{"formula": "tetragonal zinc diarsenide", "sg": "P4₃2₁2", "xc": "r²SCAN", "density [g/cm³]": 5.11, "energy above competing phases [meV/atom]": -87, "cohesive energy [eV/atom]": 2.62, "measured": "ZnAs2 (orthorhombic): density = 5.08 g/cm³"}
{"formula": "Ba2Bi2O5", "sg": "P21/c", "case": "(100) surface", "xc": "r²SCAN", "surface energy [J/m²]": 0.3}
{"formula": "orthorhombic Fe₄Ni", "sg": "Fmmm", "case": "(117)-oriented surface", "xc": "r²SCAN", "work function [eV]": 4.7}
{"formula": "high-temperature tetragonal La₂NiO₄", "case": "(103)-oriented surface, no spin", "xc": "r²SCAN", "work function [eV]": 4.6}
{"formula": "monoclinic GaAl₂P₃", "sg": "Cc", "case": "(010)-oriented surface", "xc": "r²SCAN", "ionization potential [eV]": 5.9}
{"formula": "Zr2Sb2H", "sg": "C2/m", "xc": "r2SCAN+rVV10", "energy of formation [eV per atom]": -0.8}
{"formula": "tetragonal ordered Ga₀.₂₅Al₀.₇₅Sb", "sg": "I-42m", "xc": "HSE", "calculated least direct gap [eV]": 1.65}
{"formula": "Hf2GaC", "sg": "P63/mmc", "case": "interstitial Cl", "xc": "r²SCAN", "change of the cell's net moment with one Cl atom added [μB]": 0.00}
{"formula": "triclinic BaBS₃", "sg": "P1", "xc": "r2SCAN+rVV10", "energy of formation [eV per atom]": -1.3}
{"formula": "rhombohedral HgGaSbTe", "sg": "R3m", "xc": "r2SCANh", "calculated band gap [eV]": 0.3}
{"formula": "orthorhombic HfIrSi", "sg": "Pnma", "case": "(210)-oriented surface", "xc": "r²SCAN", "work function [eV]": 4.5}
{"formula": "hexagonal Ra₃Ga₅", "sg": "P6₃/mmc", "xc": "r²SCAN", "energy of formation [eV per atom]": -0.4}
{"formula": "tetragonal CePt₂Si₂", "sg": "P4/nmm", "xc": "r²SCAN", "density [g/cm³]": 10.92, "energy above competing phases [meV/atom]": -92, "cohesive energy [eV/atom]": 6.11, "states at Fermi level [per eV per atom]": 0.59}
{"formula": "Ni3Si4", "sg": "R-3m", "case": "interstitial Li", "xc": "r²SCAN", "remark": "with one Ni atom pushed out of its site, with the framework broken", "binding energy of one added Li atom [eV]": 0.30}
{"formula": "TmAgTe2", "sg": "P-3m1", "xc": "HSE", "remark": "4f levels left out", "calculated band gap [eV]": 1.2}
{"formula": "rhombohedral MgCu₅", "sg": "R32", "case": "Sᵢ", "xc": "r²SCAN", "remark": "sensitive to the k-mesh, with the framework broken", "binding energy of one added S atom [eV]": -0.65}
{"formula": "orthorhombic Hg₂CdTeSe₂", "sg": "Cmc2₁", "xc": "HSE", "calculated least direct gap [eV]": 0.46, "calculated band gap with spin-orbit coupling [eV]": 0.29}
{"formula": "tetragonal Ag₂SiP₂", "sg": "I-42d", "xc": "HSE", "calculated least direct gap [eV]": 0.63}
{"formula": "Cu16MnFe7Sn8Se32", "sg": "I-42m", "xc": "r²SCAN", "bulk modulus [GPa]": 64}
{"formula": "tetragonal KInTe₂", "sg": "I4/mcm", "xc": "r²SCAN", "density [g/cm³]": 4.82, "energy above competing phases [meV/atom]": -74, "cohesive energy [eV/atom]": 2.84}
{"formula": "orthorhombic YZr₂P₃", "sg": "Immm", "xc": "r²SCAN", "energy of formation [eV per atom]": -1.6}
{"formula": "tetragonal Ag₂InGaTe₄", "sg": "I-4", "xc": "r²SCAN", "density [g/cm³]": 5.84, "energy above competing phases [meV/atom]": 2, "cohesive energy [eV/atom]": 2.86}
{"formula": "β-strontium disilicide", "case": "(101)-oriented surface", "xc": "r²SCAN", "work function [eV]": 2.3}
{"formula": "Ge2SeS", "sg": "Pmc21", "xc": "r2SCAN+rVV10", "shear modulus [GPa]": 22, "Young's modulus [GPa]": 53}